Calculated properties

Within DFT-PBEsol, a 2-atom bismuth nucleus on the surface of monolayer MoS<sub>2</sub> (lowest-energy isomer identified, without surface reaction) (remark: the same calculation in r2SCAN+rVV10 missed its lab check) is found to have a cluster binding energy per atom vs. separated adatoms on the surface (positive = bound) of 1.32 eV, an energy to remove one atom from the cluster as an isolated adatom of 2.64 eV and a cohesive energy per atom of the adsorbed cluster, including its bonding to the surface, vs. free atoms (positive = bound) of 1.65 eV.

Ti<sub>Si</sub>-v<sub>N</sub> in β-N<sub>4</sub>Si<sub>3</sub> (charge -2, spin 1/2, on the N site with 3 Si at a mean 1.74 Å, about Cs symmetry, nucleus: Ti with 3 N at 2.00 to 2.02 Å, part of the defect and with the most spin) was studied in r2SCAN on HSE06 geometries (remark: transition-metal guests' couplings missed their lab check; the orbital term is left out, and may be large; in a test radical the isotropic part was over 25% off the all-electron value), where its A<sub>dip</sub>(⁴⁷Ti) (A∥ = A<sub>iso</sub> + 2A_dip) equals -9.74 MHz.

the elementary step CH* -> C* + H* on the Rh(211) surface was studied in optB88-vdW//rev-vdW-DF2 (remark: not checked against measurements), where its reaction energy with each species adsorbed separately equals -0.09 eV.

Within DFT-r2SCAN, Ag<sub>Si</sub> in cobalt silicide CoSi<sub>2</sub> in Fm-3m (remark: not checked against measurements) is found to have a defect formation energy relative to the lowest-energy Ag site at the Co-rich limit where a native defect becomes spontaneous of 0.24 eV, a defect formation energy relative to the lowest-energy Ag site at the Si-rich limit where a native defect becomes spontaneous of 1.65 eV and a relative formation energy of Ag (most stable site = 0) at chemical potentials midway between the two limits of 0.95 eV.

The band of the antisymmetric Ge-H stretch of GeH3 bonded to Si (one mode per cell) at the reacting site after the step GeH4(g) → GeH3* + H* (at two bonded surface atoms (bare Si and bare Si)) on otherwise hydrogen-covered silicon (110) face (1.3 nm² surface cell) was studied in r2SCAN+rVV10 (remark: the product may have lower forms), where its harmonic frequency equals 2128 cm⁻¹, its anharmonic wavenumber estimated from a Morse potential equals 2050 cm⁻¹ and its ω<sub>harm</sub> (D in place of H) equals 1517 cm⁻¹.

Within r2SCAN-D4/SMD//B3LYP-D4, the aqueous cleavage of the Si-O bond of Si(NH2)(OH)2-OSiH3 (a cluster model of silicon oxynitride) by H3PO4 (3 further explicit waters, etchant at 1 mol/L, associative path) (remark: this method missed its lab check; in ωB97M-V/SMD it lies below a neighboring minimum, so is no barrier from that side) is found to have a relative free energy of the second transition structure (H transfer) at 25 °C, with the sum of the isolated reactants set to zero of 10.5 kJ mol⁻¹.

the gas-phase dissociation MeCH=NH → CH3CHN + H (parent molecule: ethanimine) was studied in CCSD(T)//ωB97X-D3(BJ) (remark: not checked against measurements), where its 0 K bond dissociation energy equals 3.80 eV.

Within DFT-r2SCAN, an In atom (bonded to 6 O; 3.98 Å from the defect) at interstitial H (charge -1; as a hydroxyl; nearest metals Zn at 2.4 Å, Ga at 2.6 Å, In at 2.6 Å, In at 2.7 Å and Ga at 2.9 Å) in a-InGaZnO<sub>4</sub> (low density, 5.24 g/cc) (remark: such values missed their lab check, which had only other elements; a learned potential made the glass; metals trap two of the electrons, and in HSE06 such forms are almost never as stable as charge +1) is found to have a ¹¹⁵In quadrupolar coupling constant C_Q of -274 MHz and an EFG asymmetry parameter η of 0.25.

Within r2SCAN on HSE06 geometries, a vacancy of Si in HfSiO4 in I41/amd (charge -3, spin 1/2, about Cs symmetry, nucleus: Hf with 8 O at 2.05 to 2.26 Å, 2.05 Å from the atom with the most spin) (remark: this charge is never the stable one) is found to have a Voronoi spin population of the atom of -0.005 electrons.

Within DLPNO-CCSD(T)/CBS//B3LYP-D4 plus ωB97M-V/SMD solvation, aqueous-phase oxidation by H<sub>2</sub>O<sub>2</sub> of the Si-H bond in silicon modeled as a Si(SiH<sub>3</sub>)<sub>2</sub>(OH)-H cluster (multistep oxidation in 1 M etchant with 3 extra explicit solvent waters) (remark: this method missed its lab check; the change with temperature is unreliable) is found to have a log10 k (Eyring, per bond, k in s⁻¹, 80 °C, 1 M etchant) of -7.5.

the reaction CH2C(C)C(CH2)CH2* → CH2CCH2* + CH2CC* on Al-terminated RuAl(100) was studied in RPBE//rev-vdW-DF2, where its activation energy (E<sub>a</sub>) relative to the adsorbed reactant state equals 1.20 eV.

a single cobalt adatom at an A-type step, with its square microfacet, on Ni(111) was studied in transition-state theory on r2SCAN+rVV10 with RPBE's prefactor (remark: this method missed its lab check on barriers), where its k<sub>edge</sub> per path for hopping along the step foot (T = 25 °C) equals 230000 s⁻¹, its k<sub>edge</sub> per path for hopping along the step foot (T = 100 °C) equals 6.8e+06 s⁻¹, its k<sub>edge</sub> per path for hopping along the step foot (T = 250 °C) equals 3.3e+08 s⁻¹ and its k<sub>edge</sub> per path for hopping along the step foot (T = 400 °C) equals 2.8e+09 s⁻¹.

An In atom (neighbours O at 2.09, 2.09, 2.28 and 2.34 Å; nearest metal Zn at 3.00 Å; 1.6 Å from the defect) with the most spin in its sphere at an O vacancy holding one H (charge 0; as H on metal; the missing O was bonded to 1 In and 2 Zn; nearest metals In at 1.6 Å, Zn at 2.2 Å, Zn at 2.4 Å, Zn at 3.1 Å and Ga at 3.4 Å) in a-InGaZnO (In:Ga:Zn = 1:1:2) was studied in LAK on r2SCAN geometries (remark: a learned potential made the glass; it may ionize in a larger cell; this form is never the stable one in HSE06), where its s-projected atomic spin population (PAW sphere) equals 0.114 electrons, its p component of the local spin magnetization in the PAW sphere equals 0.074 electrons and its net spin of d character in the atom's projector augmented-wave sphere equals 0.006 electrons.

the B-doped Σ5 (310)[001] symmetric tilt grain boundary in bcc Mo (at interstitial sites, 3.19 atoms nm⁻² of solute) was studied in LAK + Landauer transport (remark: the same calculation in r2SCAN missed its lab check on pure metals' clean boundaries; the solute changed the boundary's structure), where its solute contribution to the specific grain boundary resistance equals 0.298 fΩ m², its Sharvin-corrected specific resistance equals 1.00 fΩ m², its average electron reflection coefficient equals 54.2 % and its area-normalized Landauer conductance equals 0.5420 ×10¹⁵ S/m².

BuNH2 adsorbed on amorphous SiO2 with 4.1 F per nm² (coverage 0.69 per nm², intact) was studied in ωB97M-V//r2SCAN+rVV10 (remark: not checked against measurements; distant slab atoms move, so it may depend on the cell's size; one small patch, and a learned potential made the glass; the surface is metastable, as it has a lower form), where its adsorption energy (negative if bound) equals -0.97 eV.

Within PBEsol at r2SCAN's lattice, v<sub>Ga</sub>-H<sub>i</sub> in monoclinic Ga<sub>2</sub>O<sub>3</sub> (charge -1, at a 4-fold site of Ga, Cs symmetry, local vibrational mode: the 2nd highest of 2, a bend or wag of H across its bond to O) is found to have a harmonic vibrational frequency of 874 cm⁻¹.

a H<sub>2</sub>_i molecule in a-In-Ga-Zn-O at an In:Ga:Zn atomic ratio of 3:1:2 (mean over positions adjacent to cavities, electron chemical potential at the CBM, measured from H<sub>2</sub> gas) was studied in DD-PBE0 (remark: a learned potential made the glass; not checked against measurements), where its energy of formation at charge 0 with H<sub>2</sub> remaining intact equals 0.22 eV.

a parallel bilayer of H-MoTe2 in AbA BcB stacking (under a vertical pressure of 2 GPa, sites lettered from the bottom, anions in capitals) was studied in HSE06-D3(BJ) on r2SCAN+rVV10 geometries (remark: not checked against measurements), where its electrostatic potential difference (vacuum above minus vacuum below) equals -82.1 mV.

the gas-phase ion-pair formation e⁻ + Al(C5Me5) → Al⁺ + C5Me5⁻ + e⁻ was studied in r2SCAN-D4//ωB97X-D3(BJ) (remark: not checked against measurements), where its 0 K thermochemical threshold energy equals 8.66 eV.

Within ωB97M-V//r2SCAN+rVV10, the reaction Al(acnac)* + F* + Hacnac(g) → Al(acnac)2* + HF(g) (acnac = 4-iminopent-2-en-2-olate) at a top Al atom (originally bonded to 3 O and 3 F) on fluorinated α-Al2O3(0001), with 15.3 F per nm² (1.37 nm² cell) (remark: not checked against measurements; a state may be metastable; crowded by its periodic images) is found to have an energy change on ligand uptake of -0.09 eV.

Within DFT-PBEsol, rutile-structured TiO<sub>2</sub> with 1 aluminum substituted for titanium and 1 interstitially incorporated lithium per 8 formula units (most stable ordering identified (P1), optimized at zero stress, undistorted rutile axes labeled so that a ≤ b) (remark: not checked against measurements; undoped rutile TiO2 comes out much too soft; includes local shifts around the defects) is found to have an avg. Ti polar shift ∥ a of 0.047 angstrom, a mean polar displacement Δ_Ti along b of 0.007 angstrom and a site-averaged Ti polar displacement δ<sub>c</sub> of 0.019 angstrom.

Within LAK + Landauer transport, the hcp Ti(0001)/CsCl-type RuAl(110) interface (stack given from the bottom upwards, 10:6 matched surface cells, coherency strain up to 0.8%, azimuthal misorientation 19° between successive crystals' close-packed rows) (remark: the same calculation in r2SCAN missed its lab check on sharp joins of pure metals; an idealized interface; may not be converged) is found to have a Sharvin-corrected specific resistance of 4.12 fΩ m², a mean electron reflection probability for incidence from the lower Ti of 70.8 %, a ⟨R⟩ from the top RuAl side of 86.1 % and an area-normalized Landauer conductance of 0.1902 ×10¹⁵ S/m².

Within DFT-HSE06, an O vacancy near the interface of HfO<sub>2</sub> on SiO<sub>2</sub> on Si(110) (1.9 Å into the amorphous SiO2 from interface 1, the upper (110) face of Si against SiO2, total charge 0, reaction: Si-Si + H2 → Si-H + H-Si) (remark: one path at one site in one model; not checked against measurements) is found to have an energy of the reaction-path starting point relative to the neutral site and H<sub>2</sub> at infinite separation of 0.49 eV, a transition-state energy, E<sub>TS</sub>, with the bare neutral site and H<sub>2</sub> in the gas phase as the energy zero of 2.30 eV and a formation energy of the final state from the neutral site and gas-phase H<sub>2</sub> of 0.00 eV.

an N vacancy near the interface of a Si<sub>3</sub>N<sub>4</sub> layer on the polar faces of Al<sub>0.25</sub>Ga<sub>0.75</sub>N (3.4 Å into the amorphous Si3N4 from interface 1, the metal face, (0001), of Al0.25Ga0.75N against Si3N4, at a site bonded to 3 Si, Fermi level at the VBM of Al0.25Ga0.75N, against N2 molecules) was studied in DFT-r2SCAN (remark: one site in one model; not checked against measurements), where its formation energy for a defect charge of +1 equals 3.24 eV.

Within r2SCAN-D4//ωB97X-D3(BJ), the gas-phase dissociative electron attachment e⁻ + TiCp(NH2) → Ti(NH2)⁻ + Cp (remark: not checked against measurements) is found to have a 0 K thermochemical threshold energy of 3.77 eV.

Within B2GP-PLYP-D3(BJ)//ωB97X-D3(BJ), gaseous CF2ClI (name: chlorodifluoroiodomethane) is found to have a VIE of 10.18 eV and an AIE of 10.03 eV.

adsorbed SiCl<sub>2</sub>I<sub>2</sub> on the Ni-terminated (100) surface of δ-Ni<sub>2</sub>Si (axis convention b < a < c) was studied in optB88-vdW//rev-vdW-DF2 (remark: the same calculation in rev-vdW-DF2 missed its lab check; some starts fell apart, so it may be short-lived), where its adsorption energy E<sub>ads</sub> (negative = bound) equals -1.73 eV and its formation energy relative to HCl(g), SiH<sub>4</sub>(g), HI(g) and H<sub>2</sub>(g) equals -4.68 eV.

an Si2N• center near the Si<sub>3</sub>N<sub>4</sub>/Si(001) interface (0.0 Å into the Si from interface 2, total charge +1, reaction: among the atoms of N-H + H in a bond of the channel, a step that breaks Si-H and Si-H and forms Si-Si and N-H) was studied in HISS (remark: one path at one site in one model; a more direct path may be much lower; the same calculation in HSE06 missed its lab check), where its activation energy of the reverse reaction equals 2.53 eV.

Within rev-vdW-DF2, adsorbed CH<sub>2</sub>NH on Si-terminated Mo<sub>5</sub>Si<sub>3</sub>(110) is found to have a ΔZPVE on adsorption of 0.1 eV, a net Bader charge of the adsorbate of -1.04 e, a work function shift on adsorption at 1 adsorbate per 1.01 nm² of -0.38 eV and a harmonic ν<sub>max</sub> of the adsorbate of 3353 cm⁻¹.

Within ωB97M-V/SMD//B3LYP-D4 with 12 explicit outer waters plus a DLPNO-CCSD(T) correction found without them, the aqueous equilibrium C9H7NO ⇌ C9H6NO⁻ + H⁺ (ligand, in any protonation state: 8-hydroxyquinolinate) (remark: the method's mean absolute error on like measurements is 1.0 log units) is found to have a pK_a at 25 °C of 7.9.

Within ωB97M-V/C-PCM//B3LYP-D4, Si–Ge oxidation by HO<sub>2</sub>⁻(aq) in SiGe modeled as the Si(GeH<sub>3</sub>)F<sub>2</sub>-GeH<sub>3</sub> cluster (multistep oxidation in 1 M etchant with 3 extra explicit solvent waters) (remark: this method missed its lab check) is found to have a Gibbs free energy of association of the separated reactants into the reactant complex at 25 °C of 21.5 kJ mol⁻¹, a free energy ΔG of the reaction intermediate referenced to infinitely separated reactants (adduct, 25 °C) of -59.1 kJ mol⁻¹, a ΔG(TS2) vs. separated reactants (Ge–O forming, Si–Ge and O–O breaking, H transfer, 25 °C) of -26.9 kJ mol⁻¹ and a product-complex free energy at 25 °C, referenced to the free reactants of -526.1 kJ mol⁻¹.

the gas-phase dissociation Sb(iPr)Cl2⁺ → Sb(iPr)Cl⁺ + Cl was studied in ωB97M-V//ωB97X-D3(BJ) (remark: not checked against measurements), where its D(0 K) equals 2.43 eV.